First-principles data

crystal  space group  method  ΔE_f [eV/atom]
AgCu3  P4/mmm, #123  r²SCAN  0.1
CrCuNaSe3  P21/m, #11  r²SCAN  -0.8
AlGa2Rh4Y  R-3m, #166  r²SCAN  -0.9
Al3Au5  Cm, #8  r²SCAN  -0.3
Ba2Zn15Ga2  R-3m  r²SCAN  -0.2
FeCuEuRaO5  P4mm, #99  r2SCAN+U  -2.3
MgHf2Ru5B2  P4/mbm  r²SCAN  -0.5
Na5FrP2  Immm, #71  r2SCAN+rVV10  -0.4
Rh4Sc7Y3  C2/m, #12  r²SCAN  -0.5
In2AuY3  P4/mmm, #123  r²SCAN  -0.7
Ga2AgSc2  P4/mbm, #127  r²SCAN  -0.6
Mg3Ca2Sr  P4/mmm, #123  r²SCAN  -0.1